Task: estimate the HSE06 result for a (101)-oriented film of Au$_2$SiTe$_4$ (around 10 Å in thickness, indices relative to the ordered structure's axes).
Answer: density of electronic states g(E) within roughly 0.2 eV on either side of the Fermi level 0.491 states/eV per atom

Task: estimate the HISS result for the (0 0 1) surface of orthorhombic MoYO$_3$ (Pnma) (10.4 Å thin film) (remark: not the ground state).
Answer: electron affinity 1.93 eV

Task: estimate the r²SCAN result for the (10$\bar{1}$0) surface of hexagonal Al$_3$MnSc$_3$Si$_2$ (P$\bar{6}$2m) (22.8 Å thin film) (remark: not the ground state).
Answer: E$_{vac}$ − E$_F$ 3.35 eV

Task: estimate the r²SCAN result for the (0 0 1) surface of monoclinic InCu$_5$Au$_6$ (P2/m) (19.9 Å thin film).
Answer: average nearest-neighbor distance 2.663 Å, slab thickness d between the centres of the outermost atoms 17.96 Å and separation of the closest pair of atoms 2.630 Å

Task: estimate the r²SCAN+rVV10 result for the (1 1 0) surface of tetragonal BeSr$_3$N$_2$O (P4/mmm) (5.3 Å thin film).
Answer: theoretical VBM–CBM gap 1.07 eV

Q: What does r²SCAN give for the (10$\bar{1}$0) surface of trigonal AgPt$_2$ (P$\bar{3}$m1) (11.9 Å thin film)?
A: The average nearest-neighbor distance is 2.719 Å, the slab thickness d between the centres of the outermost atoms is 10.50 Å and the separation of the closest pair of atoms is 2.660 Å.

Q: What does r²SCAN give for MoRu6Al5 (Immm)?
A: The density of electronic states g(E) within roughly 0.4 eV on either side of the Fermi level is 0.496 states/eV per atom.

Task: estimate the PBEsol result for trigonal CoCs$_2$Se$_2$F (P$\bar{3}$m1) (remark: doubtful: a label or description may not fit the structure that was computed).
Answer: conduction-band effective mass 0.65 m0